Simulation summary

Formula; Symmetry; System; Theory; Remark; Result
freestanding HfO2 membrane with (110) faces and 3 cation layers, derived from the monoclinic P21/c polymorph; -; unpassivated; r2SCAN+rVV10; "not checked against measurements; it may have no barrier to the lower form; only metastable"; "ECN of cation layer 1 from the higher-vacuum-level face 5.2; ECN of cation layer 2 from the higher-vacuum-level face 6.3; ECN of cation layer 3 from the higher-vacuum-level face 4.5"
the gas-phase dissociative ionization e⁻ + SiMe2F(NHSiMe3) → SiMe2(NHSiMe3)⁺ + F + 2 e⁻; -; -; PBE0-D3(BJ)//ωB97X-D3(BJ); not checked against measurements; thermodynamic threshold energy at 0 K 12.13 eV
CH3Cl* on Ni(111); -; -; detailed balance with unit sticking on optB88-vdW//rev-vdW-DF2; the same calculation in rev-vdW-DF2 missed its lab check on binding energies; "log10 of the rate constant for desorption in s⁻¹ at 200 °C 9.9; log10 of the rate constant for desorption in s⁻¹ at 300 °C 10.7; log10 of the rate constant for desorption in s⁻¹ at 400 °C 11.2"
the reaction Ru(chd)(CO)3* → Ru(CO)3* + chd* on Ru(10-11); -; chd: 1,3-cyclohexadiene; rev-vdW-DF2; "this method missed its lab check; the saddle has no imaginary mode on a rigid slab; the barrier may be too low, as DFT didn't follow the whole path; an earlier saddle may be higher"; "reaction barrier measured from the adsorbed reactant 0.28 eV; ETS relative to the gas-phase reactant -4.20 eV"
diamond cubic Si; Fd-3m, no. 227; Zr at an interstitial site, charge +2, spin 1, about C3v symmetry, nucleus: Si with 4 Si at 2.35 to 2.53 Å and 1 Zr at 2.79 Å, 2.79 Å from the atom with the most spin, mean of 3 alike; hybrid DFT (HSE06); the isotropic part lacks core polarization; "isotropic hyperfine interaction with the ²⁹Si nucleus 3.54 MHz; b(²⁹Si) (A∥ = a + 2b) -2.28 MHz"
Al2O3/SiO2/Si(001); -; mean line of the regular O atoms inside the amorphous SiO2 on the channel's lower face in a stack; PBEsol ΔSCF on HSE06 geometries; "one small model of the interface; includes this model's interface dipole"; O 1s core-electron binding energy (CEBE) from the Si VBM, anchored to one measured line 532.48 eV
[Fe(H2O)6]^3+ + H3SiO4^- <=> [Fe(H3SiO4)(H2O)5]^2+ + H2O (aqueous); -; ligand, in any protonation state: silicate; r2SCAN-D4/SMD//B3LYP-D4 with 12 explicit outer waters; "the same calculation in ωB97M-V/SMD missed its lab check; the method's mean absolute error on like measurements is 1.9 log units"; log10 K_assoc at T = 25 °C 8.3
clean AlN(000-1)-(2×2) surface with Al adatoms; -; "reaction Ga(CH3)3(g) → Ga(CH3)2* + CH3* (dissociative adsorption; Ga(CH3)2 goes to the N rest atom and CH3 to the Al adatom) at an adatom and the nearest rest atom (bare Al and bare N), periodic surface cell, 1.00 nm²"; HSE06-D3(BJ)//r2SCAN+rVV10; r2SCAN+rVV10 missed its lab check on barriers; "Ea (relative to the adsorbed state) 0.15 eV; ΔE‡ measured from the infinitely separated reactants -3.08 eV; ΔE‡_rev 0.79 eV"
alpha-Al2O3; R-3c, no. 167; N at an interstitial site, defect charge +2, electron spin 1/2, point symmetry ~C1; r2SCAN on HSE06 geometries; a lower, rearranged state exists; "total spin population on the Al atoms 0.03 electrons; total spin population on the N atoms 0.66 electrons; total spin population on the O atoms 0.31 electrons"
W; Im-3m, no. 229; Ni diffusing by the vacancy mechanism, substitutional on the W site, paired with V_W; DFT (r2SCAN); -; "Bader charge of Ni in the lowest-energy configuration -0.33 e; m_Ni, lowest-energy state 0.0 μ_B; ΔV_rel (ground state) -9.2 Å³; shortest Ni-W distance in the lowest-energy state 2.72 Å"
aqueous reaction Hf(OH)3-OSi(OH)3 + HF (Hf–O cleavage, Hf silicate cluster model); -; 3 extra explicit H2O, [etchant] = 1 M, incoming ligand coordinates to the metal first; PBE0-D3(BJ)/SMD//B3LYP-D4; "this method missed its lab check; includes the metal's uptake of water; the metal may hold too few waters; forms with a further bridge, which can be much lower, were left out"; "reactant-complex free energy at 25 °C, referenced to the free reactants -48.7 kJ/mol; relative Gibbs energy of TS1 (Hf-F formation, 25 °C, separated reactants taken as zero) 0.7 kJ/mol; Gibbs free energy of the first intermediate (bond intact, new non-water ligand on the metal) relative to the separated reactants at 25 °C -73.8 kJ/mol; G_rel of the 2nd TS (2 H transfers, T = 25 °C, zero at isolated reactants) -42.5 kJ/mol; Gibbs free energy change at 25 °C from the separated reactants to the second intermediate, with the bond intact and a new non-water ligand on the metal center -43.3 kJ/mol; ΔG(TS3, Hf–O cleavage) vs. separated reactants at 25 °C -19.5 kJ/mol"
H_i in a-In-Ga-Zn-O (In:Ga:Zn = 1:1:2); -; hydroxyl form, q = +1, O bound to Ga/In at 1.85/2.16 Å, next-closest O to H 1.8 Å away; DFT (r2SCAN); "a learned potential made the glass; this method's wavenumbers just missed their lab check"; "O-H stretching frequency in the harmonic approximation 3212 cm^-1; O–H distance 0.991 Å; q_Bader(H) 0.64 e"